Computed values

Ca5Al2Si3O14 (space group C2/c) | r2SCAN with spin–orbit coupling | SOC-induced valence-band spin splitting 0.00 meV | linear spin-splitting coefficient for holes 0.00 eV Å | magnitude of the conduction-band spin splitting 0.00 meV | conduction band spin splitting parameter αc 0.00 eV Å
PCl5 (space group C2/m) | r2SCAN with spin–orbit coupling | SOC-induced valence-band spin splitting 0.00 meV | linear spin-splitting coefficient for holes 0.00 eV Å | magnitude of the conduction-band spin splitting 0.00 meV | conduction band spin splitting parameter αc 0.00 eV Å
C12H16O2 (space group P21/c) | r2SCAN with spin–orbit coupling | SOC-induced valence-band spin splitting 0.00 meV | linear spin-splitting coefficient for holes 0.00 eV Å | magnitude of the conduction-band spin splitting 0.00 meV | conduction band spin splitting parameter αc 0.00 eV Å
C5H13N3O5 (space group P21) | r2SCAN with spin–orbit coupling | SOC-induced valence-band spin splitting 0.00 meV | magnitude of the conduction-band spin splitting 0.00 meV
C12H30I4N2 (space group C2/m) | r2SCAN with spin–orbit coupling | SOC-induced valence-band spin splitting 0.00 meV | linear spin-splitting coefficient for holes 0.00 eV Å | magnitude of the conduction-band spin splitting 0.00 meV | conduction band spin splitting parameter αc 0.00 eV Å
NaScGe2Cl8 (space group P-1) | r2SCAN with spin–orbit coupling | SOC-induced valence-band spin splitting 0.00 meV | linear spin-splitting coefficient for holes 0.00 eV Å | magnitude of the conduction-band spin splitting 0.00 meV | conduction band spin splitting parameter αc 0.00 eV Å
YAlSe3 (space group Cmc21) | r2SCAN with spin–orbit coupling | SOC-induced valence-band spin splitting 0.00 meV | linear spin-splitting coefficient for holes 0.07 eV Å | magnitude of the conduction-band spin splitting 0.00 meV | conduction band spin splitting parameter αc 0.07 eV Å
RbBaScSi3O9 (space group P21/c) | r2SCAN with spin–orbit coupling | SOC-induced valence-band spin splitting 0.00 meV | linear spin-splitting coefficient for holes 0.00 eV Å | magnitude of the conduction-band spin splitting 0.00 meV | conduction band spin splitting parameter αc 0.00 eV Å
Li2Th(AsO4)2 (space group P21/c) | r2SCAN with spin–orbit coupling | SOC-induced valence-band spin splitting 0.00 meV | linear spin-splitting coefficient for holes 0.00 eV Å | magnitude of the conduction-band spin splitting 0.00 meV | conduction band spin splitting parameter αc 0.00 eV Å
YNbON2 (space group Pmc21) | r2SCAN with spin–orbit coupling | SOC-induced valence-band spin splitting 0.00 meV | magnitude of the conduction-band spin splitting 40 meV
Tl2MgGeSe4 (space group I-42m) | r2SCAN with spin–orbit coupling | SOC-induced valence-band spin splitting 0.00 meV | magnitude of the conduction-band spin splitting 0.00 meV | conduction band spin splitting parameter αc 0.06 eV Å
Tl2MgF8 (space group C2/m) | r2SCAN with spin–orbit coupling | SOC-induced valence-band spin splitting 0.00 meV | linear spin-splitting coefficient for holes 0.00 eV Å | magnitude of the conduction-band spin splitting 0.00 meV | conduction band spin splitting parameter αc 0.00 eV Å
Na2BaSiO4 (space group I-42m) | r2SCAN with spin–orbit coupling | SOC-induced valence-band spin splitting 0.00 meV | magnitude of the conduction-band spin splitting 0.00 meV
C16H10F10KNO (space group P-1) | r2SCAN with spin–orbit coupling | SOC-induced valence-band spin splitting 0.00 meV | linear spin-splitting coefficient for holes 0.00 eV Å | magnitude of the conduction-band spin splitting 0.00 meV | conduction band spin splitting parameter αc 0.00 eV Å
LiI·H2O (space group Pmma) | r2SCAN with spin–orbit coupling | SOC-induced valence-band spin splitting 0.00 meV | linear spin-splitting coefficient for holes 0.00 eV Å | magnitude of the conduction-band spin splitting 0.00 meV | conduction band spin splitting parameter αc 0.00 eV Å
Fr2NaYCl6 (space group Fm-3m) | r2SCAN with spin–orbit coupling | SOC-induced valence-band spin splitting 0.00 meV | linear spin-splitting coefficient for holes 0.00 eV Å | CB split-off energy 0.050 eV | magnitude of the conduction-band spin splitting 0.00 meV | conduction band spin splitting parameter αc 0.00 eV Å
KAgCl2 (space group P21/c) | r2SCAN with spin–orbit coupling | SOC-induced valence-band spin splitting 0.00 meV | linear spin-splitting coefficient for holes 0.00 eV Å | magnitude of the conduction-band spin splitting 0.00 meV | conduction band spin splitting parameter αc 0.00 eV Å
C7H10CuF6NS2 (space group C2/c) | r2SCAN with spin–orbit coupling | SOC-induced valence-band spin splitting 0.00 meV | linear spin-splitting coefficient for holes 0.00 eV Å | magnitude of the conduction-band spin splitting 0.00 meV | conduction band spin splitting parameter αc 0.00 eV Å
Cs2Ag2HfS4 (space group C222) | r2SCAN with spin–orbit coupling | SOC-induced valence-band spin splitting 10 meV | magnitude of the conduction-band spin splitting 0.00 meV | conduction band spin splitting parameter αc 0.11 eV Å
RbK3O(NO2)2 (space group Immm) | r2SCAN with spin–orbit coupling | SOC-induced valence-band spin splitting 0.00 meV | linear spin-splitting coefficient for holes 0.00 eV Å | magnitude of the conduction-band spin splitting 0.00 meV | conduction band spin splitting parameter αc 0.00 eV Å
YTi2TaO8 (space group C2/m) | r2SCAN with spin–orbit coupling | SOC-induced valence-band spin splitting 0.00 meV | linear spin-splitting coefficient for holes 0.00 eV Å | magnitude of the conduction-band spin splitting 0.00 meV | conduction band spin splitting parameter αc 0.00 eV Å
Ca2AlRhO5 (space group Cmc21) | r2SCAN with spin–orbit coupling | SOC-induced valence-band spin splitting 9 meV | linear spin-splitting coefficient for holes 0.08 eV Å | magnitude of the conduction-band spin splitting 4 meV
C18H34B2FeN2 (space group P-1) | r2SCAN with spin–orbit coupling | SOC-induced valence-band spin splitting 0.00 meV | linear spin-splitting coefficient for holes 0.00 eV Å | magnitude of the conduction-band spin splitting 0.00 meV | conduction band spin splitting parameter αc 0.00 eV Å
C13H19Cl2NO (space group P-1) | r2SCAN with spin–orbit coupling | SOC-induced valence-band spin splitting 0.00 meV | linear spin-splitting coefficient for holes 0.00 eV Å | magnitude of the conduction-band spin splitting 0.00 meV | conduction band spin splitting parameter αc 0.00 eV Å
LaSe2 (space group P4bm) | r2SCAN with spin–orbit coupling | SOC-induced valence-band spin splitting 6 meV | magnitude of the conduction-band spin splitting 0.00 meV
Na2Mg2BiAs (space group P4mm) | r2SCAN with spin–orbit coupling | SOC-induced valence-band spin splitting 0.00 meV | magnitude of the conduction-band spin splitting 31 meV | conduction band spin splitting parameter αc 1.1 eV Å
LiIrAg2H6 (space group P-3m1) | r2SCAN with spin–orbit coupling | SOC-induced valence-band spin splitting 0.00 meV | linear spin-splitting coefficient for holes 0.00 eV Å | magnitude of the conduction-band spin splitting 0.00 meV | conduction band spin splitting parameter αc 0.00 eV Å
Li2TeBr6 (space group P-31m) | r2SCAN with spin–orbit coupling | SOC-induced valence-band spin splitting 0.00 meV | linear spin-splitting coefficient for holes 0.00 eV Å | CB split-off energy 0.56 eV | magnitude of the conduction-band spin splitting 0.00 meV | conduction band spin splitting parameter αc 0.00 eV Å
Cu2ZnHfS4 (space group I-42m) | r2SCAN with spin–orbit coupling | SOC-induced valence-band spin splitting 0.00 meV | magnitude of the conduction-band spin splitting 0.00 meV | conduction band spin splitting parameter αc 0.15 eV Å
Cs4SrMg3F12 (space group R-3m) | r2SCAN with spin–orbit coupling | SOC-induced valence-band spin splitting 0.00 meV | linear spin-splitting coefficient for holes 0.00 eV Å | magnitude of the conduction-band spin splitting 0.00 meV | conduction band spin splitting parameter αc 0.00 eV Å
HfTiS4 (space group P2/m) | r2SCAN with spin–orbit coupling | SOC-induced valence-band spin splitting 0.00 meV | linear spin-splitting coefficient for holes 0.00 eV Å | magnitude of the conduction-band spin splitting 0.00 meV | conduction band spin splitting parameter αc 0.00 eV Å
Sr3ScAs3 (space group Pnma) | r2SCAN with spin–orbit coupling | SOC-induced valence-band spin splitting 0.00 meV | linear spin-splitting coefficient for holes 0.00 eV Å | magnitude of the conduction-band spin splitting 0.00 meV | conduction band spin splitting parameter αc 0.00 eV Å